crystal, symmetry, system, method, remark, result
wurtzite GaN, P63mc, "interstitial Na, charge +1, no free-carrier scattering, 1e20 defects/cm³, averaged over directions", r²SCAN + T-matrix and Boltzmann transport, this method missed its lab check on dopants that give free carriers; the defect's scattering is probably a little low, phonon thermal conductivity at 300 K with mean free paths limited to 20 nm by boundary scattering 15.7 W m⁻¹ K⁻¹; phonon thermal conductivity at 300 K with mean free paths limited to 100 nm by boundary scattering 34.6 W m⁻¹ K⁻¹; phonon thermal conductivity at 300 K with mean free paths limited to 1000 nm by boundary scattering 75.1 W m⁻¹ K⁻¹
3C-SiC, -, "substitutional gallium impurity at the carbon site, q = +1, 2 unpaired spins, without phonon-carrier scattering", HSE06 (partly with r²SCAN force constants) + T-matrix and Boltzmann transport, "the same calculation in r2SCAN missed its lab check on dopants that give free carriers; the defect's scattering is probably a little low; leaves out scattering by the defect's spin or reorientation; may not be converged in the phonon mesh; rough, as it's largely extrapolated to long waves; rough, as its electronic state depends on the k-points", phonon thermal conductivity at 300 K and a defect density of 1 × 10²¹ cm⁻³ 60.4 W m⁻¹ K⁻¹
beta-Ga2O3, C2/m, "Fe on Ga's site, octahedral Ga site, charge +1, 2 unpaired electrons, no free-carrier scattering, 1e20 defects/cm³, axes b < c < a", r²SCAN + T-matrix and Boltzmann transport, this method missed its lab check on dopants that give free carriers; the defect's scattering is probably a little low; leaves out scattering by the defect's spin or reorientation; the change in the bonds probably reaches beyond the atoms calculated, "κ_ph (∥ a, 300 K) 13.7 W m⁻¹ K⁻¹; b-axis lattice thermal conductivity κ_lat at 300 K 21.9 W m⁻¹ K⁻¹; lattice thermal conductivity perpendicular to the ab plane at 300 K 17.6 W m⁻¹ K⁻¹"